Simulation summary

crystal & space group & method & remark & net magnetization [μB/atom] \\
\hline
B$_2$ReRu & Imm2 & r2SCAN meta-GGA & - & 0.0 \\
Ba$_2$I$_2$Pt & R$\bar{3}$m & r2SCAN+rVV10 & - & 0.0 \\
H$_6$LiNa$_2$Pd & Fm$\bar{3}$m & r2SCAN meta-GGA & - & 0.0 \\
AuCs$_2$LiO$_2$ & Fmmm & r2SCAN meta-GGA & - & 0.0 \\
KAsS2 & Pc & rev-vdW-DF2 & - & 0.0 \\
Br$_2$O$_6$V$_2$Zr & P$\bar{3}$ & r2SCAN meta-GGA & - & 0.0 \\
CdInGaTe4 & I-4 & r2SCAN+rVV10 & - & 0.0 \\
gold(I) sulfide (Au$_2$S) & Pn$\bar{3}$m & r2SCAN meta-GGA & - & 0.0 \\
CaLi$_2$S$_4$Sn & Pmn2$_1$ & DFT (PBEsol) & - & 0.0 \\
ThPtCd & Pnma & r2SCAN meta-GGA & - & 0.0 \\
BaPt$_4$Sb$_{12}$ & Im$\bar{3}$ & r2SCAN meta-GGA & - & 0.0 \\
Zn5N2Te2 & C2 & r2SCAN meta-GGA & - & 0.0 \\
CaAuAs & P-62m & r2SCAN meta-GGA & - & 0.0 \\
F$_5$Li$_3$Mo & Cm & r2SCAN+U & - & 0.0 \\
KAlS2 & R-3m & r2SCAN meta-GGA & - & 0.0 \\
cristobalite-type boron arsenate & - & DFT (PBEsol) & - & 0.0 \\
lead hydroxyiodide (Pb(OH)I) & Pnma & r2SCAN meta-GGA & - & 0.0 \\
NaHgI & Cmcm & r2SCAN+rVV10 & - & 0.0 \\
Cu$_2$RbS$_2$ & I4/mmm & r2SCAN meta-GGA & - & 0.0 \\
SnHPO3·H2O & P1 & r2SCAN+rVV10 & - & 0.0 \\
In4SiO4 & I41/a & r2SCAN meta-GGA & - & 0.0 \\
SiO2 & I4/mcm & r2SCAN+D3 & - & 0.0 \\
rhodium diarsenide (RhAs$_2$) & P2$_1$/c & r2SCAN+rVV10 & - & 0.0 \\
Hg$_2$IP & I$\bar{4}$2d & r2SCAN+rVV10 & - & 0.0 \\
C$_2$PtTh$_2$ & I4/mmm & DFT (PBE) & - & 0.0 \\
DyGa3 & Pm-3m & r2SCAN meta-GGA & 4f moments left out & 0.0 \\
As$_2$GaLiMg & Fdd2 & r2SCAN+rVV10 & - & 0.0 \\
Al$_2$KNaO$_4$ & I$\bar{4}$ & r2SCAN meta-GGA & - & 0.0 \\
Cl$_4$K$_3$Na & P4/mbm & r2SCAN meta-GGA & - & 0.0 \\
AlBaBrH$_4$ & R3m & r2SCAN meta-GGA & - & 0.0 \\
Y5AlSn2 & Cmcm & r2SCAN meta-GGA & - & 0.0 \\
B$_2$C$_2$La & I4/mcm & r2SCAN meta-GGA & - & 0.0 \\